First-principles data

r²SCAN gives Heusler Co2TiGa (substrate: Fe(001)) a misfit strain for the best simple lattice match to Fe(001) of 1.5 %, a lattice mismatch strain on Fe(001) (best symmetry-preserving match) of 1.5 %, a misfit strain ε on Fe(001) (optimal simple match with symmetry preserved) of 1.5 % and a MCIA on the iron (001) substrate for mismatch up to 2% of 16 Å².